First-principles data

1. PtMo2Se2Te4 (P-6m2, hexagonal), +2% biaxial strain in the (0001) plane: rev-vdW-DF2 V/N 26 Å³ per atom